formula	symmetry	method	resistivity times mean free path along worst axis [×10⁻¹⁶ Ω m²]
β-Sb2Te3	C2/m	r2SCAN+rVV10	347
Mg6AuZn5	P2/m	r²SCAN	11.3
MnFeAl	Pnma	r²SCAN	122
Cs2InBi2	C2/m	r2SCAN+rVV10	279